{"compound": "SnTeS4", "space_group": "P-1", "system": "+1% biaxial strain in the (100) plane, other dimensions held", "method": "HSE06+D3(BJ)", "theoretical band gap Eg [eV]": 1.57}
{"compound": "ScGeSbS4", "space_group": "R3m", "method": "r2SCAN+rVV10", "theoretical band gap Eg [eV]": 0.57}
{"compound": "CrRhPtPd", "space_group": "P4mm", "system": "(100) biaxial strain, ε = -3%", "method": "PBEsol", "theoretical band gap Eg [eV]": 0.00}
{"compound": "Y2SnTe4", "space_group": "Cm", "system": "1 GPa", "method": "HSE06", "theoretical band gap Eg [eV]": 1.00}
{"compound": "Sc2CF2", "space_group": "R-3m", "method": "MGGAC", "theoretical band gap Eg [eV]": 1.40}
{"compound": "Ba4PtAg", "space_group": "C2/m", "method": "HSE06", "theoretical band gap Eg [eV]": 0.00}
{"compound": "VIrCoGe", "space_group": "P4mm", "method": "r2SCAN", "theoretical band gap Eg [eV]": 0.00}
{"compound": "LaHg2Cd", "space_group": "Fm-3m", "method": "PBEsol", "theoretical band gap Eg [eV]": 0.00}
{"compound": "Heusler MnCo2Si", "space_group": "Fm-3m", "system": "(111) biaxial strain, ε = -2%", "method": "r2SCAN", "theoretical band gap Eg [eV]": 0.00, "experimental value": "unstrained MnCo2Si (full-Heusler, Fm-3m): band gap 0 eV (metallic, no gap)"}
{"compound": "AgRhSe2", "space_group": "R-3m", "method": "HSE06", "theoretical band gap Eg [eV]": 0.43}
{"compound": "ZrTaSn2S8", "space_group": "P2/m", "system": "(100) biaxial strain, ε = -1.2%", "method": "optB88-vdW", "theoretical band gap Eg [eV]": 0.00}
{"compound": "InGaZnO4", "space_group": "R3m", "system": "shear strain of +4.5% between the [11-20] and [1-100] directions", "method": "HSE06", "theoretical band gap Eg [eV]": 2.94, "experimental value": "unstrained InGaZnO4 (R-3m): band gap 3.5 eV (single crystal)"}